HISS run on an O vacancy with 2 N in place of 2 O beside it near the interface of amorphous SiO2 on amorphous InGaZnO4 (model 2), 2.3 Å into the amorphous InGaZnO4 from interface 1 (remark: one site in one model; shallow levels aren't counted; involves a charge at which two N have bonded as N2 or its anion; the defect moves or rebonds away from this site; includes a wider rearrangement of the stack; its depth differs with its charge) finished: stable charge with the Fermi level at the VBM of amorphous InGaZnO4 = 6 e